crystal  system  method  remark  desorption energy of the gaseous product [eV]
(101) face of α-cristobalite (SiO₂) bearing 4.9 single silanols (≡Si–OH) per square nanometre  reaction O-SiH(NMe2)2* + NH3 → O-Si(NH2)(NMe2)2* + H2 (co-reactant's ligand exchange; following O-H* + SiH(NMe2)3 → O-SiH(NMe2)2* + HNMe2; the grafted Si is bonded to one O of the surface), periodic cell with a 1.63 nm² cross section  rev-vdW-DF2//r2SCAN+rVV10  not checked against measurements; includes a rearrangement after desorption  -0.49